{"compound": "ZnAu₂Sr", "space_group": "Pnma, orthorhombic", "method": "DFT-r2SCAN", "plasma energy ħω_p [eV]": 4.35, "root-mean-square Fermi velocity [×10⁵ m/s]": 6.16, "product of resistivity and mean free path [×10⁻¹⁶ Ω m²]": 17.1, "min. plasma freq. [eV]": 3.51, "plasma frequency along the direction where it is highest [eV]": 5.53, "ρλ product along the best axis [×10⁻¹⁶ Ω m²]": 10.7}
{"compound": "BiSnY₂", "space_group": "Cmcm, orthorhombic", "method": "r2SCAN+rVV10", "plasma energy ħω_p [eV]": 2.54, "root-mean-square Fermi velocity [×10⁵ m/s]": 4.47, "product of resistivity and mean free path [×10⁻¹⁶ Ω m²]": 37.5, "min. plasma freq. [eV]": 1.85, "plasma frequency along the direction where it is highest [eV]": 3.36, "ρλ product along the best axis [×10⁻¹⁶ Ω m²]": 21.0}
{"compound": "Y4BiAs2", "space_group": "Cmcm", "method": "r2SCAN+rVV10", "plasma energy ħω_p [eV]": 2.23, "root-mean-square Fermi velocity [×10⁵ m/s]": 3.27, "product of resistivity and mean free path [×10⁻¹⁶ Ω m²]": 34.1, "min. plasma freq. [eV]": 1.27, "plasma frequency along the direction where it is highest [eV]": 2.61, "ρλ product along the best axis [×10⁻¹⁶ Ω m²]": 24.9}
{"compound": "MnRhPdGe", "space_group": "I-4m2", "method": "DFT-r2SCAN", "plasma energy ħω_p [eV]": 3.74, "root-mean-square Fermi velocity [×10⁵ m/s]": 4.53, "product of resistivity and mean free path [×10⁻¹⁶ Ω m²]": 16.7, "min. plasma freq. [eV]": 2.17, "plasma frequency along the direction where it is highest [eV]": 4.32, "ρλ product along the best axis [×10⁻¹⁶ Ω m²]": 12.7}